* TaMn2Fe5 (space group I4/mmm, no. 139): r2SCAN energy above hull (E_hull) 147 meV atom⁻¹
* AgLaOS(001)/Pb2ZrTiO6(110) [perovskite (100)]: r2SCAN+rVV10 with HSE06 band edges valence-band edge of AgLaOS above that of Pb2ZrTiO6 0.60 eV, conduction-band edge of AgLaOS above that of Pb2ZrTiO6 -0.12 eV
* SrCu2SiS4 (space group I-42m, no. 121): r2SCAN square root of the c-axis mean-square displacement (MSD) of Sr at 298 K 0.125 Å, √⟨u_⊥c²⟩ of Sr at 298 K 0.107 Å, square root of the c-axis mean-square displacement (MSD) of Cu at 298 K 0.160 Å, √⟨u_⊥c²⟩ of Cu at 298 K 0.136 Å, square root of the c-axis mean-square displacement (MSD) of Si at 298 K 0.093 Å, √⟨u_⊥c²⟩ of Si at 298 K 0.085 Å
* KOsH2Br8 (space group P-1, no. 2): r2SCAN+rVV10 magnitude of CQ(Os) 116 MHz, highest NQR transition frequency for Os 58.9 MHz
* Sc2TiRh5B2 (space group P4/mbm): r2SCAN + spin-orbit coupling (remark: The undoped crystal's own electrons and holes change the coefficient by 10 μV/K or more up to 10²¹ per cm³ at 300 K, up to 10²¹ at 600 K and up to 10²¹ at 900 K, and the second set's often at heavier doping and lower temperature too. Those values, of which some even have their sign reversed, hang on the overlap, and on giving electrons and holes the same relaxation time. r2SCAN can close a real gap) thermoelectric power of the undoped crystal parallel to the a axis at 900 K -18 μV/K
* HfFe2P2 (space group P-3m1, no. 164): r2SCAN (remark: With all its spins parallel, the crystal lies 77 meV per spin above this order in r2SCAN, which is far more than in the model. So its spins don't follow the model, and none of these values can be relied on) Weiss constant θ -56 K
* Na4HgI4 (space group I4/m): r2SCAN+rVV10 magnitude of CQ(Hg) 36.7 MHz, highest NQR transition frequency for Hg 18.3 MHz
* Sm2US5 (space group Pnma, no. 62): r2SCAN (remark: 4f levels left out) spin-orbit-corrected formation energy per atom -2.202 eV/atom
* Dy2Co7B3 (space group P6/mmm, no. 191): r2SCAN free-carrier plasma frequency 2.17 eV, vF,rms 2.38 ×10⁵ m/s, figure of merit ρ0λ 28.3 ×10⁻¹⁶ Ω m², minimum unscreened plasma frequency 1.86 eV, largest intraband plasma frequency 2.69 eV, resistivity–mean free path product along the best axis 23.3 ×10⁻¹⁶ Ω m²
* Ag2GeTeS2 (space group Imm2, no. 44): GW (G0W0@r2SCAN) computed band gap 1.15 eV
* La6Si2C (space group P21/c, no. 14): r2SCAN Vzz(Si) -1.64 ×10²¹ V/m², electric field gradient asymmetry η at the silicon nucleus 0.68, Vzz(C) -0.42 ×10²¹ V/m², electric field gradient asymmetry η at the carbon nucleus 0.72
* CaCrTeO6 (space group P-31c, no. 163): r2SCAN + spin-orbit coupling MAE density 0.014 MJ/m³, anisotropy energy E_ani 0.010 meV per magnetic atom
* YAlTeO6 (space group P-31c, no. 163), valence-band holes: HSE06 + spin-orbit coupling Seebeck coefficient S at T = 900 K and doping concentration 1e+18 cm⁻³ 888 μV/K, Seebeck coefficient S at T = 900 K and doping concentration 1e+19 cm⁻³ 689 μV/K, Seebeck coefficient S at T = 900 K and doping concentration 1e+20 cm⁻³ 491 μV/K, Seebeck coefficient S at T = 900 K and doping concentration 1e+21 cm⁻³ 294 μV/K
* double perovskite Sr2InTaO6, vacant In site: r2SCAN with HSE06 band edges N_unpaired (q = 0) 1, N_unpaired (q = -1) 0.00
* Zr2Pt2GaBi (space group I-42d, no. 122), H at an interstitial site: HSE06 ε(1+/1-) − Ev 0.84 eV, Ec − ε(1+/1-) 0.40 eV
* MnPdAuZn (space group I-4m2, no. 119): r2SCAN Vzz(Au) 2.31 ×10²¹ V/m², electric field gradient asymmetry η at the gold nucleus 0.08
* SrLaAu2 (space group P4/mmm, no. 123): r2SCAN magnitude of CQ(Au) 72.4 MHz, highest NQR transition frequency for Au 36.9 MHz
* Cr3Rh2Ir3 (space group Immm, no. 71): r2SCAN + spin-orbit coupling MAE density 7.74 MJ/m³, anisotropy energy E_ani 1.8 meV per magnetic atom, μ₀H_K 84 T, magnetic hardness parameter κ 13.54, upper limit of the energy product 11 kJ/m³
* Sc4CoPd2 (space group R-3m, no. 166): r2SCAN Weiss constant θ -67 K
* 33R-SiC (space group R3m), holes: HSE06 + spin-orbit coupling Seebeck coefficient S at T = 900 K and doping concentration 1e+18 cm⁻³ 739 μV/K, Seebeck coefficient S at T = 900 K and doping concentration 1e+19 cm⁻³ 541 μV/K, Seebeck coefficient S at T = 900 K and doping concentration 1e+20 cm⁻³ 344 μV/K, Seebeck coefficient S at T = 900 K and doping concentration 1e+21 cm⁻³ 157 μV/K
* SrBiPtO6 (space group P312, no. 149): HSE06 maximum absolute local magnetic moment on Pt (atomic-sphere integration) 0.39 μ_B, maximum absolute local magnetic moment on O (atomic-sphere integration) 0.23 μ_B
* TlAgHgF6 (space group P42nm): r2SCAN Vzz(Hg) 11.2 ×10²¹ V/m², electric field gradient asymmetry η at the mercury nucleus 0.16
* HfFeAs (space group Pnma): r2SCAN + spin-orbit coupling orbital magnetic moment of hafnium with spins along the b axis -0.013 μ_B, mL(Hf) with spins along the a direction -0.012 μ_B
* Ir3Au2In8 (space group Cmmm): r2SCAN Vzz(Au) 4.18 ×10²¹ V/m², electric field gradient asymmetry η at the gold nucleus 0.06, magnitude of CQ(Au) 55.3 MHz, highest NQR transition frequency for Au 27.7 MHz
* film of PtAl(111) on Mg2Ge(111): r2SCAN+rVV10 with HSE06 band edges (remark: this method failed a lab check: a barrier's change between two metals on one substrate) barrier height ΦBn 0.44 eV, barrier height ΦBp -0.02 eV
* CaSn4Te5 (space group Immm, no. 71), conduction-band electrons: r2SCAN + spin-orbit coupling (remark: The undoped crystal's own electrons and holes change the coefficient by 10 μV/K or more up to 10¹⁸ per cm³ at 600 K and up to 10¹⁹ at 900 K, and the second set's often at heavier doping and lower temperature too. Those values, of which some even have their sign reversed, hang on the gap, and on giving electrons and holes the same relaxation time. r2SCAN usually makes a gap too narrow. HSE06 gives these bands a gap of 0.40 eV) maximum S²σ/τ at 300 K 16 ×10¹⁰ W/(m K² s), maximum S²σ/τ at 600 K 63 ×10¹⁰ W/(m K² s), maximum S²σ/τ at 900 K 130 ×10¹⁰ W/(m K² s)
* Rh3IrZn4 (space group P4/mmm, no. 123): r2SCAN Vzz(Ir) -0.09 ×10²¹ V/m², electric field gradient asymmetry η at the iridium nucleus 0.00, magnitude of CQ(Ir) 1.83 MHz, highest NQR transition frequency for Ir 0.915 MHz
* Cu3V4S8 (space group Cm), neutral V vacancy, site 4b at 0.11 0.28 0.56, V-rich: r2SCAN (remark: ends as Cu on V's site, 4.0 Å from a vacancy of Cu) net moment change -5 μ_B
* Zr2CrNiIr2Al2 (space group P-4m2): r2SCAN + spin-orbit coupling μ_orb of Zr (spins ∥ c) -0.012 μ_B, μ_orb of Cr (spins ∥ c) 0.026 μ_B, μ_orb of Ni (spins ∥ c) 0.040 μ_B, mL(Zr) with spins along the a direction -0.018 μ_B, mL(Cr) with spins along the a direction 0.006 μ_B
* YIrGa4 (space group Cmcm, no. 63): r2SCAN Vzz(Ir) 12.2 ×10²¹ V/m², electric field gradient asymmetry η at the iridium nucleus 0.36, magnitude of CQ(Ir) 241 MHz, highest NQR transition frequency for Ir 123 MHz
* Ca2Au2Sb (space group Immm, no. 71), Mössbauer hyperfine parameters of 197Au: r2SCAN+rVV10 electric quadrupole splitting at the gold nucleus 3.95 mm/s, Vzz(Au) 35.1 ×10²¹ V/m², electric field gradient asymmetry η at the gold nucleus 0.61
* AgCd2AlO4 (space group I-42m): r2SCAN square root of the c-axis mean-square displacement (MSD) of O at 298 K 0.126 Å, √⟨u_⊥c²⟩ of O at 298 K 0.109 Å